| Formula | Space group | Case | lab value | Functional | Remark | Result |
|---|---|---|---|---|---|---|
| GaAl<sub>3</sub>B<sub>2</sub>N<sub>6</sub> | #8 | neutral Al interstitial (Al<sub>i</sub>), 36 atoms per supercell, pure elements as reference | - | DFT-r2SCAN | doubtful: it includes the strain energy of another functional's geometry | defect formation energy 1.85 eV |
| anatase TiO<sub>2</sub>(110) slab | #141 | d<sub>slab</sub> = 6.7 Å | TiO2 (anatase, I41/amd): electron affinity 4.1 eV (conduction band minimum relative to vacuum) | DFT (LDA) | - | E<sub>vac</sub> − E<sub>CBM</sub> 4.59 eV |
| TiCrSb<sub>2</sub>(10-10) slab | #164 | d<sub>slab</sub> = 10.5 Å | - | PW91 | - | net spin moment 0.68 μB/atom |
| fluorite-type CoSi<sub>2</sub> | - | - | formation enthalpy -24.6 kcal/mol (298 K) | DFT-PBEsol | - | ΔE<sub>f</sub> -0.58 eV atom⁻¹ |
| ordered Ge<sub>0.5</sub>Si<sub>0.5</sub>O<sub>2</sub>(001) slab | #4 | d<sub>slab</sub> = 14.1 Å | - | DFT-r2SCAN | - | IP 8.38 eV |
| B-Nb<sub>2</sub>O<sub>5</sub> | - | W-on-Nb substitution (WNb), 1 of 8 replaced | - | DFT-PBE | doubtful: the moment doesn't fit the electron count, so bands are partly filled on this k-mesh | cell spin magnetic moment 0.593 μB; largest single-site spin moment (m<sub>max</sub>) 0.214 μB |
| ordered In<sub>0.25</sub>Ga<sub>0.75</sub>S | #156 | Pb-on-In substitution (PbIn), 1 of 4 replaced | - | r2SCAN+rVV10 | - | energy of substitution 1.98 eV |
| MgGaAlSe4 | I-4 | neutral Se-on-Mg antisite, 35-atom cell | - | HSE06@PBE | - | computed largest eigenvalue gap in the neighborhood of the Fermi level 2.163 eV; computed energy gap between occupied and unoccupied states 2.163 eV |
| GeSi<sub>2</sub>C<sub>3</sub> | #156 | neutral C vacancy (VC) (next to 1 Ge and 3 Si), supercell size: 24 atoms | - | DFT (LDA) | - | computed energy gap between occupied and unoccupied states 0.123 eV |
| Ga<sub>4</sub>YInAl<sub>4</sub>N<sub>10</sub> | #6 | - | - | DFT-PBEsol | - | volume 9.7 Å³/atom |
| Hf<sub>2</sub>ZrSe<sub>5</sub>Te | #156 | Sb-on-Te substitution (SbTe), 1 of 4 replaced | - | PBE+D3(BJ) | - | energy of substitution 1.27 eV |
| Cd<sub>3</sub>SeTe<sub>2</sub>(100) slab | #119 | d<sub>slab</sub> = 9.0 Å | - | AM05 | - | computed band gap 1.53 eV |